Formula & Symmetry & System & Functional & Remark & Result \\
\hline
In2GaAlAs4 & R3m & neutral aluminum antisite on the indium site (Al_In) (site 1 of 2), 32-atom supercell & HSE & - & calculated widest band gap in the vicinity of the Fermi level 0.877 eV; calculated occupied-unoccupied gap 0.877 eV \\
Ga5Al3As8 & R3m & - & HSE & - & calculated widest band gap in the vicinity of the Fermi level 1.639 eV; calculated occupied-unoccupied gap 1.639 eV \\
Ba2TiSnO6 & Fm-3m & substitutional lead impurity at the barium site (Pb_Ba), 1 out of 8 & LDA & - & calculated widest band gap in the vicinity of the Fermi level 2.950 eV; calculated occupied-unoccupied gap 2.950 eV \\
Sr2PtH4 & I4/mmm & substitutional silver impurity at the platinum site (Ag_Pt), 1 out of 5 & HSE & - & calculated widest band gap in the vicinity of the Fermi level 1.555 eV; calculated occupied-unoccupied gap 0.000 eV \\
Pb4SeTe3 & Pm & - & HSE & - & calculated widest band gap in the vicinity of the Fermi level 0.741 eV; calculated occupied-unoccupied gap 0.741 eV \\
BaSrSiO4 & P21/m & - & HSE03+SOC & - & calculated widest band gap in the vicinity of the Fermi level 5.962 eV; calculated occupied-unoccupied gap 5.962 eV \\
chalcopyrite-type CuPN2 & - & substitutional beryllium impurity at the copper site (Be_Cu), 1 out of 8 & HSE & - & calculated widest band gap in the vicinity of the Fermi level 2.573 eV; calculated occupied-unoccupied gap 0.000 eV \\
Ga5Al2As7 & Imm2 & neutral gallium vacancy (V_Ga) (site 1 of 3), 28-atom supercell & LDA & doubtful & calculated widest band gap in the vicinity of the Fermi level 0.252 eV \\